Q: What does optB88-vdW//rev-vdW-DF2 give for the reaction AlH(CH₃)₂* → AlH(CH₃)* + CH₃* on Al/Sc-terminated Al₃Sc(111) precovered with 8.6 Br per nm² (1.16 nm² cell) (remark: the same calculation in rev-vdW-DF2 missed its lab check on clean surfaces' barriers; an adsorbed state may be short-lived; no saddle, and the path may rise further)?
A: The highest energy on the proposed pathway, referenced to products adsorbed on separate slabs is 1.01 eV.

Task: estimate the r²SCAN+rVV10//rev-vdW-DF2 result for the reaction O2* → 2 O* on Rh(111) precovered with 6.0 P per nm² (1.01 nm² cell) (remark: the same calculation in rev-vdW-DF2 missed its lab check on clean surfaces' barriers; no saddle, as the path falls straight to the products; the slab's lower magnetic state isn't used; a reactant or product has no intact minimum).
Answer: highest energy on the proposed pathway, referenced to products adsorbed on separate slabs 3.93 eV and maximum energy along the proposed reaction path, relative to the gas-phase reactant -1.09 eV

Q: What does r²SCAN+rVV10//rev-vdW-DF2 give for Si₂H₆* → 2 SiH₃* over I-covered, Si-terminated TaSi₂(10-12) at an I density of 6.5 nm⁻² (1.53 nm² cell) (remark: the same calculation in rev-vdW-DF2 missed its lab check on clean surfaces' barriers; the surface itself rearranges; the layer rearranges into a higher form than its reference, and a lower one may exist; an adsorbed state may be short-lived; the search may have missed a lower arrangement of the layer; no saddle, and the path may rise further)?
A: The highest energy on the proposed pathway, referenced to products adsorbed on separate slabs is 0.28 eV.

Q: What does RPBE//rev-vdW-DF2 give for the reaction BH3* → BH2* + H* on Ir(111) precovered with 3.1 acac per nm² (1.61 nm² cell, acac: acetylacetonate) (remark: the layer rearranges into a lower form than its reference; an adsorbed state may be short-lived; the layer has a lower arrangement that the search missed; the search may have missed a lower arrangement of the layer; no saddle was found on the path; further bonds break past the saddle; the top lies below the separated reactants or products)?
A: The highest energy on the proposed pathway, referenced to products adsorbed on separate slabs is -0.35 eV.

Q: What does RPBE//rev-vdW-DF2 give for the reaction N2O* → N2* + O* on Mo(110) precovered with 4.5 N(CH3)2 per nm² (1.12 nm² cell) (remark: the barrier may be far too high, as the path may not begin at the reactant's lowest pose; the barrier may be far too high, as the top wasn't joined to the reactant; no saddle, as the path falls straight to the products)?
A: The highest energy on the proposed pathway, referenced to products adsorbed on separate slabs is 3.58 eV.

Q: What does RPBE//rev-vdW-DF2 give for the reaction HI* → H* + I* on Si-terminated NbSi2(10-12) precovered with 9.8 Si per nm² (1.53 nm² cell) (remark: no saddle, as the path falls straight to the products; the top lies below the separated reactants or products)?
A: The highest energy on the proposed pathway, referenced to products adsorbed on separate slabs is 1.32 eV and the maximum energy along the proposed reaction path, relative to the gas-phase reactant is 0.00 eV.